First-principles data

Compound & Space group & Theory & net magnetic moment μ [Bohr magnetons per atom] \\
\hline
tetragonal Pt$_4$CdTlB$_2$ & No. 121 & DFT (PBEsol) & 0.00 \\
rhombohedral CuZr$_2$N$_2$S$_2$ & No. 160 & r2SCAN meta-GGA & 0.00 \\